Simulation summary

As4Te3 [R-3m] / r2SCAN+D3(BJ) / cell volume per atom 25.8 A^3/atom